## Pb2MnHgO4 in P4/mmm, at 7.5 GPa
DFT-PBE results
ΔV/V: -15.18 %

## wurtzite magnesium telluride, at 4 GPa
DFT-PBEsol results
ΔV/V: -8.705 %

## Co7GeSi in P3m1, at 3 GPa
DFT-PBE results
ΔV/V: -1.450 %

## TiAl (titanium aluminide) in P-6m2, at 4 GPa
DFT-PBEsol results
ΔV/V: -3.354 %

## RuCo2Si6 in P-3m1, at 10 GPa
DFT-PBE results
ΔV/V: -4.947 %

## In2TeSe in R3m, at 8 GPa
r2SCAN+D3(BJ) results
ΔV/V: -16.57 %

## GeSi3C3Sn in P3m1, at 1 GPa
rev-vdW-DF2 results
ΔV/V: -0.904 %

## SrCaTi2O6 in P4/mmm, at 5 GPa
DFT-PBE results
ΔV/V: -2.694 %

## GeTeO4 in Cmmm, at 15 GPa
DFT-PBEsol results
ΔV/V: -6.472 %

## Pb2ZrSnO6 in P4/mmm, at 4 GPa
DFT-r2SCAN results
ΔV/V: -2.201 %

## W2Mo2S7Se in P3m1, at 0.5 GPa
r2SCAN+D3(BJ) results
ΔV/V: -1.045 %

## AgInOS in P3m1, at 2 GPa
DFT-PBE results
ΔV/V: -2.806 %

## NaLiNb2O6 in R3, at 12 GPa
DFT-PBE results
ΔV/V: -9.104 %

## WMoAl10 in P312, at 12 GPa
DFT-r2SCAN results
ΔV/V: -7.249 %

## Ti in P6/mmm, at 6 GPa
DFT-PBE results
ΔV/V: -4.801 %

## Sr2NbTiO6 in P4/mmm, at 6 GPa
DFT-PBEsol results
ΔV/V: -2.990 %

## Sc2Ge2Te5 in P-3m1, at 8 GPa
rev-vdW-DF2 results
ΔV/V: -13.35 %

## TiVMnFe in P4mm, at 5 GPa
DFT-PBEsol results
ΔV/V: -2.035 %

## YAl5N6 in P-3m1, at 12 GPa
DFT-r2SCAN results
ΔV/V: -4.393 %

## KMgYN2 in P-4m2, at 3 GPa
DFT-PBEsol results
ΔV/V: -6.754 %

## TiVMoN3 in P3m1, at 4 GPa
DFT-PBEsol results
ΔV/V: -1.159 %

## PbMg3S4 in R3m, at 4.5 GPa
DFT-PBEsol results
ΔV/V: -7.418 %

## ZrRuBi in P-62m, at 8 GPa
DFT-PBEsol results
ΔV/V: -4.457 %

## NaNbO2S in P4/mmm, at 10 GPa
DFT-PBEsol results
ΔV/V: -6.116 %